YAl2CNO (space group R-3m) by HISS => mean atomic volume 12 Å3/atom